Simulation summary

According to r2SCAN, Pb_Al (10-fold site) in Hf2TiRh2NiAl3 (Amm2) (sublattice concentration 1/9) has a length of lattice vector a of 3.221 Å, a unit-cell edge length b of 12.45 Å, a c-axis lattice parameter of 7.217 Å, an average nearest-neighbor distance at the 2-coordinate dopant site of 2.590 Å and a ΔV/V (per-atom volumes) of 1.901 %.